{"formula": "monoclinic Li3TmBi2Se6", "sg": "No. 12", "xc": "r²SCAN", "remark": "4f levels left out", "energy above the ground-state hull [meV per atom]": 6, "mass density [g/cm3]": 6.30, "ΔEf with SOC [eV/atom]": -1.149}
{"formula": "Heusler Rh2CuSn", "xc": "r²SCAN", "CIE 1976 lightness": 78, "a* coordinate in CIELAB color space": 1, "CIELAB b* (+ yellow, − blue)": 6, "C* value in CIELAB color space": 6}
{"formula": "monoclinic Zn5Ga6", "sg": "No. 12", "xc": "r²SCAN", "ρλ along the worst axis [×10⁻¹⁶ Ω m²]": 17.9}
{"formula": "SrSn2Se4", "sg": "I222", "xc": "r2SCAN+rVV10", "shortest Sn–Se distance [Å]": 2.55, "shortest Sr–Se distance [Å]": 3.15}